DFT results

| Crystal | Space group | System | Functional | V/N [A^3/atom] |
|---|---|---|---|---|
| Bi2SbTe3 | P-3m1 | -0.8% biaxial strain in the (0001) plane | PBEsol | 31.2 |